Simulation summary

O-deficient site (V_O) with 2 H added, close to the a-HfO₂/a-Al₂O₃ interface, 0.1 Å into the amorphous Al2O3 from interface 1; HISS (remark: one site in one model; a metastable level in HSE06; the passivant doesn't stay bonded at the defect; includes a wider rearrangement of the stack; the same calculation in HSE06 missed its lab check); +4/+3 CTL referenced to the VBM of amorphous HfO₂ 5.46 eV; +3/+2 CTL referenced to the VBM of amorphous HfO₂ 2.06 eV
Nb-on-Hf substitutional defect near the amorphous HfO₂/amorphous SiO₂ heterointerface, 0.2 Å into the amorphous HfO2 from interface 2, at a site bonded to 7 O; DFT (r2SCAN) (remark: one site in one model; a metastable level in HSE06; includes a wider rearrangement of the stack; not converged with the cell's size; the same calculation in HSE06 missed its lab check); -2/-3 CTL referenced to the VBM of amorphous HfO₂ 3.35 eV